Computed values

hydroxylated α-cristobalite SiO2(101) (single silanols, 4.9 OH/nm²), Hf atom (in C8H19HfN2; bonded to 2 N and C, and to 2 O of the surface) of the adsorbed product of the step O-Hf(NEt2)3* → O-Hf(NEt2)(NEtCHMe)* + HNEt2 (earlier: Hf(NEt2)4 binds at O-H and loses NEt2 as HNEt2), coverage 0.61 per nm² by r2SCAN+rVV10 (remark: the product may have lower forms) => shortest bond length Hf-N 1.94 Å, longest bond length Hf-N 2.12 Å, bond length Hf-C 2.19 Å, shortest bond length Hf-O (to the surface) 2.00 Å, longest bond length Hf-O (to the surface) 2.27 Å, height above the adsorbate-free surface's top heavy atom 1.1 Å
w-aluminium nitride, P incorporated on the Al sublattice (P_Al), charge +1, spin 1/2, about Cs symmetry, nucleus: N with 1 P at 1.75 Å and 3 Al at 1.93 to 1.98 Å, 1.75 Å from the atom with the most spin, mean of 2 alike by HSE06 (remark: this charge is never the stable one) => net p spin on the atom (in its PAW sphere) 0.054 electrons
amorphous In-Ga-O with In:Ga = 1:1, In atom (neighbours O at 2.12, 2.13, 2.14, 2.15 and 2.31 Å; nearest metal In at 3.43 Å; 4.74 Å from the defect) at an O vacancy (charge +1; the missing O was bonded to 1 In and 2 Ga; nearest metals In at 1.5 Å, Ga at 1.8 Å, Ga at 3.5 Å, Ga at 3.5 Å and In at 3.5 Å) by LAK on r2SCAN geometries (remark: a learned potential made the glass; this form is never the stable one in HSE06) => net s spin on the atom (in its PAW sphere) 0.002 electrons, net p spin on the atom (in its PAW sphere) 0.001 electrons, net d spin on the atom (in its PAW sphere) 0.001 electrons
Ag (metallic silver) (Fm-3m), free-standing 3.08 nm thick (111) film, 13 atomic layers, 300 K, current along [10-1] by RPBE on rescaled r2SCAN geometries (remark: not checked against measurements) => ballistic conductance per width (Fermi level shifted by -0.2 eV) 34.0 G₀/nm, ballistic conductance per width (Fermi level shifted by -0.1 eV) 34.3 G₀/nm, ballistic conductance per width (Fermi level shifted by +0.1 eV) 35.0 G₀/nm, ballistic conductance per width (Fermi level shifted by +0.2 eV) 35.3 G₀/nm
SiH(ads) → H(ads) + Si(ads) on Mo(110) at 10.7 nm⁻² F precoverage, 1.12 nm² cell by harmonic transition-state theory on optB88-vdW//rev-vdW-DF2 (remark: the same calculation in rev-vdW-DF2 missed its lab check on clean surfaces' barriers; the layer rearranges into a higher form than its reference, and a lower one may exist; the layer has a lower arrangement that the search missed; the saddle is mainly another motion than the bond's breaking) => log10 of the forward rate constant in s⁻¹ (200 °C) 10.3, log10 of the forward rate constant in s⁻¹ (300 °C) 10.8, log10 of the forward rate constant in s⁻¹ (400 °C) 11.1, log10 of the backward rate constant in s⁻¹ (300 °C, per site at unit coverages) 9.9
gaseous MgBr(OH)⁺, doublet, cation of: bromo(hydroxo)magnesium by ωB97X-D3(BJ) => Mg-Br distance 2.360 Å, Mg-O distance 1.815 Å, Br-Mg-O angle 77 degrees
vacuum-separated ZrO2 (110) slab containing 8 cation planes and constructed from the non-centrosymmetric orthorhombic structure (space group Pca2_1), polar axis c, 1×2 cell, bare by r2SCAN+rVV10 (remark: not checked against measurements) => mean cation Bader charge in cation layer 1 (counted from the surface, mean of both faces) 2.59 e, mean cation Bader charge in cation layer 2 (counted from the surface, mean of both faces) 2.67 e, mean cation Bader charge in cation layer 3 (counted from the surface, mean of both faces) 2.68 e, mean cation Bader charge in cation layer 4 (counted from the surface, mean of both faces) 2.68 e
a-InGaZnO4 (cooling rate 270 K/ps), O atom (of a hydroxyl; neighbours Ga at 1.92 Å (which has 4 O), Zn at 2.17 Å (4 O), In at 2.19 Å (6 O); H at 0.989 Å; 0.99 Å from the defect) at interstitial H (charge +1; as a hydroxyl; nearest metals Ga at 2.4 Å, Zn at 2.6 Å, Ga at 2.6 Å, In at 2.7 Å and In at 2.7 Å) by r²SCAN (remark: not checked against measurements; a learned potential made the glass; without the cell's charged background, about 0.2 eV higher per unit of positive charge; with the core hole its sign may differ) => initial-state O 1s binding-energy shift (relative to its element's mean in the defect-free film) 1.13 eV, initial-state O 1s binding-energy shift (relative to the same atom without the defect) 1.54 eV
SrCd2Ge2 (I4/mmm), r2SCAN structure by PBEsol => ballistic conductance per area (across the (001) plane) 0.522 ×10¹⁵ S/m², ballistic conductance per area (across the (100) plane) 0.351 ×10¹⁵ S/m², ballistic conductance per area (across the (110) plane) 0.359 ×10¹⁵ S/m², ballistic conductance per area (across the (101) plane) 0.380 ×10¹⁵ S/m², ballistic conductance per area (across the (111) plane) 0.373 ×10¹⁵ S/m²
O (interstitial) at a grain boundary in RuAl (CsCl prototype, asymmetric Σ75, (3 -4 0)/(2 -11 10), 52.2°), site ranked 66 of 127 from the most stable by a learned potential, 0.75 solute atoms per nm² by PBEsol (remark: not checked against measurements) => segregation energy from its most stable site in bulk RuAl (negative if bound) 0.15 eV
a-Si3N4 with 4.3 NH2/nm² and 4.3 NH/nm², reaction N-H* + Ru(EtCp)(dmpd) → N-Ru(dmpd)* + EtCpH (Ru(EtCp)(dmpd) = (2,4-dimethylpentadienyl)(ethylcyclopentadienyl)ruthenium) at a full inhibitor layer of acetic acid (bound by AcOH + NH2* → C2H3O2* + NH3; 4.3 per nm²), less one molecule per cell,, 1.16 nm² cell by ωB97M-V//r2SCAN+rVV10 (remark: not checked against measurements; a spectator ligand has slipped on or left its metal; its edge-sharing tetrahedra may be unusually reactive; one patch of a glass that a learned potential made; the slab has a lower form) => transition-state energy (relative to the separated reactants) 2.25 eV, activation barrier (from the adsorbed state) 3.41 eV, shift of the transition-state energy by the inhibitor (inhibited less uninhibited surface, each at its best site) 0.81 eV, reaction energy (from the separated reactants to the adsorbed products) 1.91 eV
single F-for-O substitution in an amorphous oxide with cation composition In:Ga:Zn = 4:1:1, at an O site originally bonded to In at 2.05 Å, In at 2.18 Å, In at 2.26 Å, In at 2.46 Å, Fermi level at the conduction band minimum, against ½F2 and ½O2 by HSE06 (relaxed in HSE06) (remark: a learned potential made the glass; not checked against measurements; one site in one model) => formation energy (charge +1) -1.61 eV, formation energy (charge -1) 0.65 eV
Ta(HN(CH3)2)(N(CH3)2)N adsorbed on N-terminated ε-TaN(10-11) by optB88-vdW//rev-vdW-DF2 (remark: the same calculation in rev-vdW-DF2 missed its lab check) => formation energy (against Ta(s), CH4(g), NH3(g) and H2(g)) -0.83 eV
Hf0.5Zr0.5O2:Y (6.25 cat%) in the monoclinic P21/c phase with compensating V_O on 1.56% of sites, clamped to the polar phase's (001) plane at +3% biaxial strain, in its own lowest orientation, one quasi-random Hf15Zr15Y2O63 cell by HSE06 on r2SCAN+rVV10 geometries (remark: not checked against measurements) => energy relative to the polar Pca21 film -117.8 meV per formula unit
O at the Σ3 [1-10] symmetric tilt grain boundary with (111) boundary plane in bcc W, interstitial, 5.75 solute atoms per nm² by r²SCAN => shortest O-W distance 2.12 Å, Bader charge of the O solute -1.29 e, expansion normal to the boundary, relative to the clean one 0.11 Å
neutral Tc atom interacting with a neutral Lu atom in vacuum, lowest electronic state found, relative to the separate atoms by scalar-relativistic Hartree-Fock (remark: not checked against measurements) => interaction energy (0.35 Å apart) 10213.7 eV, interaction energy (0.4 Å apart) 6989.4 eV, interaction energy (0.45 Å apart) 4893.7 eV, interaction energy (0.5 Å apart) 3433.0 eV, interaction energy (0.6 Å apart) 1792.7 eV, interaction energy (0.7 Å apart) 1013.8 eV